DFT results

a mean-field microkinetic model on rev-vdW-DF2 (worse than guessing on published processes) run on thermal ALD of Rh on Rh(111) from Rh(C2H4)2(acac), then CH3CH2I, then H2, doses: 10 Pa for 2 s then 100 Pa for 10 s then 100 Pa for 10 s, with 5 s purges, acac: acetylacetonate (remark: this model missed its lab check; the model has no sink for the precursor's carbon, so any that stays limits growth; the precursor may go on decomposing, so the real window may end far lower; the film may be impure; by-products leave only because the model's crowding weakens their binding; the window has gaps) finished: ALD window lower temperature limit, 50–400 °C scan = 125 °C